| Crystal | Space group | Theory | Enthalpy of formation [eV per atom] |
|---|---|---|---|
| triple perovskite Os2Ba3NaO9 | - | r2SCAN | -2.17 |
| CdBa3Si2O8 | P-3m1 | r2SCAN | -2.97 |
| Pt2CuSn | I4/mmm | r2SCAN | -0.36 |
| Pt7ScCa2Si3 | I-4m2 | r2SCAN | -1.12 |
| NiPdZn6 | P4/mmm | r2SCAN | -0.26 |
| RuMoTaTi | F-43m | r2SCAN | -0.44 |
| ZnAgPtBa2 | P21/m | r2SCAN | -0.49 |
| InAgEu | Imm2 | r2SCAN | -0.47 |
| Cr7Mo | R-3m | r2SCAN | 0.06 |
| NaGdRe4O16·4H2O | P-4n2 | r2SCAN | -1.72 |
| CaPb2PtO6 | Cmmm | r2SCAN | -1.42 |
| NpPaTl2Se4 | P2/m | r2SCAN+rVV10 | -1.24 |